First-principles data

Compound; Symmetry; Case; Method; Remark; Unstable stacking fault energy (relaxed only along the normal) [mJ/m²]
AlAs; F-43m; shear displacement of 1/2[1-10] across the (111) slip plane, in the shuffle set; LDA on r²SCAN geometries; not checked against measurements; 1064